DFT results

| crystal | symmetry | method | orbital moment of the most magnetic atom in r2SCAN [μB] |
|---|---|---|---|
| Co<sub>3</sub>Fe<sub>13</sub> | P4/mmm | r2SCAN with spin-orbit coupling in second variation | 0.041 |
| MnCo5Ga2 | P4/mmm | r2SCAN with spin-orbit coupling in second variation | 0.011 |
| Al<sub>2</sub>CoFe | P4/mmm | r2SCAN with spin-orbit coupling in second variation | 0.048 |
| CoPt<sub>4</sub> | I4/mmm | r2SCAN with spin-orbit coupling in second variation | 0.074 |
| Al<sub>3</sub>Mn<sub>4</sub>Ti<sub>2</sub> | I4/mmm | r2SCAN with spin-orbit coupling in second variation | 0.003 |
| Fe2TcGa | I4/mmm | r2SCAN with spin-orbit coupling in second variation | 0.061 |
| Co<sub>3</sub>Fe<sub>2</sub>Mn | P4/mmm | r2SCAN with spin-orbit coupling in second variation | 0.007 |
| AlCoFe<sub>6</sub> | R-3m | r2SCAN with spin-orbit coupling in second variation | 0.041 |
| Co<sub>3</sub>Fe<sub>2</sub>Ga | P-3m1 | r2SCAN with spin-orbit coupling in second variation | 0.041 |
| CoFe<sub>8</sub> | I4/mmm | r2SCAN with spin-orbit coupling in second variation | 0.039 |
| eta-Mn<sub>3</sub>N<sub>2</sub> | I4/mmm | r2SCAN with spin-orbit coupling in second variation | -0.004 |
| Mn6FeZnN2 | P4/mmm | r2SCAN with spin-orbit coupling in second variation | 0.003 |
| Co<sub>2</sub>FeMn | Fm-3m | r2SCAN with spin-orbit coupling in second variation | 0.006 |
| B<sub>2</sub>Fe<sub>3</sub>Hf | P6/mmm | r2SCAN with spin-orbit coupling in second variation | 0.050 |
| GeI<sub>6</sub>Mn<sub>2</sub> | P-31m | r2SCAN with spin-orbit coupling in second variation | 0.018 |
| CaFe4B4 | P42/n | r2SCAN with spin-orbit coupling in second variation | 0.028 |
| BFe<sub>6</sub>Ga<sub>2</sub> | P-3m1 | r2SCAN with spin-orbit coupling in second variation | 0.051 |
| Mn2Pd3 | I4/mmm | r2SCAN with spin-orbit coupling in second variation | 0.006 |